Compound, Space group, Case, Method, Mean NN distance [Å], Mean bond length between the P site and its 2 nearest neighbours [Å]
In2AlPN4, No. 6, on the lattice of In2AlBN4, r2SCAN, 1.833, 1.689